Simulation summary

Q: What does MACE-MPA-0 (machine-learned potential) give for tetragonal MgMnFe₂N (space group P4/mmm)?
A: The E_f is -0.15 eV/atom.

Q: What does r2SCAN give for Pt3Pd2In (space group Fddd) (at 10 GPa)?
A: The density of electronic states g(E) within roughly 0.4 eV on either side of the Fermi level is 0.757 states/eV per atom.

Task: estimate the HSE06 result for tetragonal La₂Cu₂Se₅ (space group P4₂/m).
Answer: E_f -1.24 eV/atom

Q: What does HSE06+D3 give for tetragonal GeH₈ (space group I4̄m2) (under 1 GPa) (remark: doubtful: two programs disagree under rev-vdW-DF2)?
A: The hole effective mass m_h* harmonically averaged over directions is 2.406 m_e.

Q: What does PBEsol give for TiNbPd8 (space group P4/m)?
A: The calculated electronic band gap is 0.00 eV.

Q: What does PBEsol give for trigonal Ni₂AuCuSn₄ (space group P3̄m1)?
A: The density of electronic states g(E) within roughly 0.4 eV on either side of the Fermi level is 0.418 states/eV per atom.

Q: What does PBEsol give for monoclinic CrPS₂ (space group C2/m) (remark: doubtful: it relaxed to a cell whose proportions differ from the given one's by over 8%)?
A: The magnetization M is 0.00 μ_B/atom.

Task: estimate the PBEsol result for Mn5Mo2 (space group I4/mmm) (remark: doubtful; without LO-TO splitting).
Answer: highest Γ-point phonon frequency 283 cm-1

Q: What does r2SCAN give for orthorhombic BaZnGa₂Ge (space group F222) (F222-type ordering)?
A: The density of electronic states g(E) within roughly 0.4 eV on either side of the Fermi level is 0.304 states/eV per atom and the energy relative to the I4̄m2 ordering is -8.742 meV atom⁻¹.

Q: What does PBEsol give for orthorhombic La₄Au₃Ge (space group Pmm2)?
A: The E_f is -0.78 eV/atom.

Task: estimate the MACE-MPA-0 (machine-learned potential) result for rhombohedral CdSn₃Se₄ (space group R3̄m) (R3m atomic arrangement with 25% mixed pairs).
Answer: polycrystalline shear modulus in the Voigt-Reuss-Hill approximation 16.85 GPa, modulus of elasticity (Hill average) 45.37 GPa, C11 68.92 GPa, C12 37.48 GPa, C13 40.66 GPa and C33 67.26 GPa

Q: What does AM05 give for tetragonal Ta₄RuAu (space group P4/mmm) (remark: doubtful: it includes the strain energy of another functional's geometry)?
A: The E_f is -0.06 eV/atom.

Task: estimate the PET-OMat-S (machine-learned potential) result for trigonal Fe₃Co₂ (space group P3̄m1) ((0001) in-plane biaxial strain of -3%).
Answer: energy difference ΔE with respect to the unstrained lattice 20.79 meV atom⁻¹ and mean in-plane stress σ_∥ (positive = tensile) -8.685 GPa

Task: estimate the PET-OMat-S (machine-learned potential) result for rhombohedral Mg₂Zn₅S₅Se₂ (space group R3m).
Answer: polycrystalline shear modulus in the Voigt-Reuss-Hill approximation 26.22 GPa, modulus of elasticity (Hill average) 68.67 GPa, C11 102.8 GPa, C12 41.61 GPa, C13 35.13 GPa and C33 110.9 GPa

Q: What does r2SCAN give for hexagonal NaMg₅ (space group P6/mmm)?
A: The density of electronic states g(E) within roughly 0.2 eV on either side of the Fermi level is 0.355 states/eV per atom, the polycrystalline shear modulus in the Voigt-Reuss-Hill approximation is 21.23 GPa, the modulus of elasticity (Hill average) is 50.55 GPa, the C11 is 50.80 GPa, the C12 is 13.96 GPa and the C13 is 11.19 GPa.

Q: What does HSE06 give for FeGaAl (space group I4mm) (at 8 GPa)?
A: The calculated electronic band gap is 0.99 eV.